According to r2SCAN, TiMn2Rh4Ge (space group No. 129) has a mass per unit volume of 9.49 g/cm³, a cohesion energy of 5.27 eV per atom and a total DOS at the Fermi energy of 0.258 per eV per atom.

When Fe(CN)2 (amorphous) is measured, the density is 1.601 g/cm³ (298 K). According to r2SCAN, Fe(CN)2 (space group No. 136) has a mass per unit volume of 3.07 g/cm³, a formation energy with respect to competing phases of 457 meV/atom and a cohesion energy of 5.50 eV per atom.

At the r2SCAN level, Rh2Pt7B (space group R3m) shows a mass per unit volume of 18.55 g/cm³, a formation energy with respect to competing phases of 9 meV/atom, a cohesion energy of 5.78 eV per atom and a total DOS at the Fermi energy of 1.47 per eV per atom.

According to r2SCAN, RbBrCl3 (space group I4/mmm) has a mass per unit volume of 2.69 g/cm³, a formation energy with respect to competing phases of 69 meV/atom and a cohesion energy of 2.12 eV per atom.

At the r2SCAN level, IrPt2B2 (space group No. 194) shows a mass per unit volume of 16.74 g/cm³, a cohesion energy of 6.41 eV per atom and a total DOS at the Fermi energy of 0.33 per eV per atom.

At the r2SCAN level, PrAlSi (space group I41md) shows a mass per unit volume of 4.90 g/cm³, a formation energy with respect to competing phases of -67 meV/atom and a total DOS at the Fermi energy of 0.06 per eV per atom.

According to r2SCAN, Ba2Ir4B (space group No. 44) (non-spin-polarized) has a mass per unit volume of 12.34 g/cm³, a cohesion energy of 5.85 eV per atom and a total DOS at the Fermi energy of 0.46 per eV per atom.

According to r2SCAN+U, LiMnGa2O5 (space group No. 12) has a mass per unit volume of 5.20 g/cm³ and a formation energy with respect to competing phases of 40 meV/atom.

At the r2SCAN level, TlCuThSe3 (space group No. 63) shows a mass per unit volume of 7.33 g/cm³, a formation energy with respect to competing phases of -36 meV/atom and a cohesion energy of 4.49 eV per atom.

In the lab, Ti3Sn (P63/mmc) shows a density of 6 g/cm³. At the r2SCAN level, Ti3Sn (space group Cmcm) shows a mass per unit volume of 6.03 g/cm³ and a formation energy with respect to competing phases of 14 meV/atom.

According to r2SCAN+U, Ba2CoPtO6 (space group P-3m1) has a mass per unit volume of 7.31 g/cm³ and a formation energy with respect to competing phases of 20 meV/atom.

In the lab, TiNiSn (F-43m) shows a density of 7.14 g/cm³ (AgAsMg type, powder, X-ray density). According to r2SCAN, half-Heusler TiNiSn (space group No. 216) has a mass per unit volume of 7.27 g/cm³, a formation energy with respect to competing phases of -144 meV/atom and a cohesion energy of 4.78 eV per atom.